First-principles data

compound, space group, system, theory, remark, surface energy [J/m2]
orthorhombic GeHfO₈Ti₂, Immm, "(001) surface, 9.8 Å film", MACE-MPA-0 (machine-learned potential), -, 0.68
monoclinic Cd₄Te₅Zn, Cm, "(010) surface, 6.8 Å film", r²SCAN, -, 0.29
orthorhombic AsCo₂LaN, Cmcm, "(100) surface, 3.7 Å film", WC, doubtful: it includes the strain energy of another functional's geometry, 1.56
cubic BiPtS, P2₁3, "(001) surface, 12.6 Å film", GGA-PBEsol, -, 0.49
tetragonal MoTa₂, P4/nmm, "(100) surface, 8.0 Å film", EAM (force field), -, 2.40
rhombohedral AsBr₆KLi₂, R-3, "(11-20) surface, 10.0 Å film", GGA-PBEsol, -, 0.18
Hf2PtNiSi2, R3m, "(11-20) surface, 8.3 Å film", GGA-PBEsol, -, 2.34
hexagonal Cu₃Pt, P6₃/mmc, "(0001) surface, 10.6 Å film", r²SCAN, -, 1.60
CaAl4, I4/mmm, "(100) surface, 4.3 Å film", HISS, doubtful: it includes the strain energy of another functional's geometry, 0.93
Nb6WRh, I4/mmm, "(100) surface, 9.1 Å film", r²SCAN+SOC, doubtful: it includes the strain energy of another functional's geometry, 2.47
orthorhombic GaIr₂Ni₅, Fmmm, "(110) surface, 4.2 Å film", HSE, doubtful: it includes the strain energy of another functional's geometry, 1.19
monoclinic Ta₂TiW₄, C2/m, "(001) surface, 7.1 Å film", PET-MAD-S 1.6 (machine-learned potential), -, 3.79
orthorhombic Mg₂S₂SeZn, Cmc2₁, "(110) surface, 18.0 Å film", HSE, -, 0.44
ilmenite-type zinc metastannate, R-3, "(0001) surface, 14.0 Å film", LDA, doubtful: it includes the strain energy of another functional's geometry, 0.61
K2HgGeSe4, I-42m, "(100) surface, 11.9 Å film", vdW-DF3-opt1, doubtful: it includes the strain energy of another functional's geometry, 0.33
tetragonal PdSrTe, I4₁md, "(110) surface, 18.8 Å film", SCAN+rVV10, doubtful: it includes the strain energy of another functional's geometry, 0.69
Ti5Rh4Pt, P4/mmm, "(101) surface, 8.6 Å film", GGA-PBEsol, -, 2.45
MgScCu2, P63/mmc, "(10-10) surface, 7.6 Å film", HSE, doubtful: it includes the strain energy of another functional's geometry, 1.57
trigonal Cl₆CrCsV, P312, "(11-20) surface, 6.2 Å film", PET-OMat-S (machine-learned potential), -, 0.17
orthorhombic GeMn₅, Cmmm, "(100) surface, 7.4 Å film", MACE-MPA-0 (machine-learned potential), -, 2.29
tetragonal GaInPd₂, P4/mmm, "(110) surface, 6.5 Å film", PET-MAD-S 1.6 (machine-learned potential), -, 0.94
ScHfIrPd, F-43m, "(110) surface, 4.6 Å film", PET-OMat-S (machine-learned potential), -, 1.30
tetragonal In₂N₄ScY, P4mm, "(110) surface, 7.0 Å film", PET-MAD-S 1.6+D3(BJ) (machine-learned potential), -, 1.26
tetragonal Ba₂GaSr, P4/mmm, "(110) surface, 14.5 Å film", GGA-PBEsol, -, 0.44